Computed values

O6RuSr2Ti (I4/m); PBE; D(E) averaged from about 0.2 eV below to about 0.2 eV above E_F: 0.588 states/eV per atom
NaLiNb2O6 (R3), +2% biaxial strain in the (0001) plane; LDA; calculated lowest direct band-gap energy E_dir: 3.042 eV
TiSiC2 (P63mc); LDA; lowest optical phonon frequency at Γ (imaginary shown as negative): 73.37 1/cm
TaPtS2Se2 (P-3m1), -0.5% biaxial strain in the (0001) plane; PBE+D3(BJ); ε_⊥ (normal to the (0001) plane): 0.497 %
As5Ga5InSb (P3m1), -1% biaxial strain in the (0001) plane; r2SCAN; ε_⊥ (normal to the (0001) plane): 0.420 %
Al7As2Sb5 (R3m); PET-MAD-S 1.6 (machine-learned potential) (remark: without LO-TO splitting); highest optical phonon frequency at Γ: 358 1/cm
Mo2ReS5Se, sheet, +2% uniaxial strain along a shortest lattice vector; WC; D(E) averaged from about 0.2 eV below to about 0.2 eV above E_F: 0.444 states/eV per atom
K2O6TaV (P4mm); PBE; volume per atom: 14.9 Å^3/atom